First-principles data

* GaInO₄Zn [P2/m, no. 10], defect pair of an O monovacancy and a Zn monovacancy, with its cations ordered, on the O site with 2 Ga + 2 Zn neighbours at a mean 1.99 Å, net spin 0 μB at charge +2 and 1 μB at charge +1, in a metastable form at charge +1: HSE (remark: one charge is never the lowest (negative U); from an extrapolated curve; such barriers missed their lab check, and real ones can be far lower) classical capture barrier from the configuration-coordinate curves (electron capture at charge +2) 0.26 eV, Marcus capture barrier (electron capture at charge +2) 0.28 eV, Marcus capture barrier (hole capture at charge +1) 0.53 eV
* monoclinic HfO2 [P21/c], interstitial B, net spin 1 μB at charge +2 and 0 μB at charge +1, in a metastable form at charge +1: HISS (remark: one charge is never the lowest (negative U); such barriers missed their lab check, and real ones can be far lower) classical capture barrier from the configuration-coordinate curves (electron capture at charge +2) 0.10 eV, Marcus capture barrier (electron capture at charge +2) 0.06 eV
* 4H-CSi, Ni interstitial, net spin 1 μB at charge +1 and 0 μB at charge 0: HISS (remark: the carrier changes its orbital on the way; from an extrapolated curve; such barriers missed their lab check, and real ones can be far lower) classical capture barrier from the configuration-coordinate curves (hole capture at charge 0) 0.25 eV
* alpha-Al2O3 [R-3c], P on O's site, net spin 1 μB at charge +2 and 0 μB at charge +1, in a metastable form at charge +1: DD-r2SCAN (remark: one charge is never the lowest (negative U); from an extrapolated curve; such barriers missed their lab check, and real ones can be far lower) classical capture barrier from the configuration-coordinate curves (hole capture at charge +1) 1.36 eV